Calculated properties

Calculations on a (100)-oriented surface of AgSn (I4/m) (10.6 Å thin film) with r2SCAN+D3(BJ) (remark: doubtful: it includes the strain energy of another functional's geometry) yield a surface formation energy of 0.79 J m⁻². Calculations on Ga2Sc5Te (Fmmm) with DFT-PBEsol yield a density of states N(E) averaged over approximately EF ± 0.4 eV of 1.232 states/eV per atom.